Calculated properties

When NaAgCdGeO4 (I-4) (on the lattice of NaAgCdPbO4) is calculated with PBEsol (remark: without LO-TO splitting), the highest optical phonon frequency at Γ is 636 cm⁻¹.
When Ca2SiAl (Cmcm) is calculated with PBEsol, the computed bandgap energy is 0.00 eV.